Calculated properties

Na₂LiBiO₄ (space group Fmmm, No. 69) / DD-r2SCANH / median energy of optical transitions 8.455 eV
AgAu₃Hg₄S₄ (space group P-1, No. 2) / r2SCAN meta-GGA / bulk modulus K 31 GPa
Co₃Ag (11-20) (space group P-6m2, No. 187), thickness t = 6.4 Å / r2SCAN meta-GGA / specific surface energy 1.57 J m⁻²
Ga₂Te₅ (space group Cmc2₁, No. 36) / DFT-LDA (remark: doubtful: it includes the strain energy of another functional's geometry) / ΔE_f -0.19 eV atom⁻¹
Sc₂HfZr₃Zn₆ (space group I4mm, No. 107) / r2SCAN meta-GGA / calculated E_g 0.00 eV
La₂GaTe (001) (space group Cmcm, No. 63), thickness t = 17.4 Å / mBEEF / electron work function 2.85 eV
V3GaO8 (space group P1), Se substituting for O (site 6 of 8), 1 in 24 / HSE06 hybrid DFT (remark: doubtful: it includes the strain energy of another functional's geometry) / ΔE_sub 4.03 eV
HfSeTe (space group P3m1, No. 156), point defect Br(Se) (site 1 of 4), substituted fraction x = 1/16 / rVV10 / average DOS within approximately ±0.4 eV of the Fermi level 0.293 states/eV per atom